Calculated properties

HfTi2PbC2 (P63/mmc) by r²SCAN → V/N 15 Å³ per atom